r2SCAN meta-GGA gives Pd3Tl2Se2 [R-3m] (species: Se) a ΔE for loss of solid elemental Se of 0.71 eV per Se atom and a mass of selenium liberated in step 1 relative to initial sample mass of 17.8 %.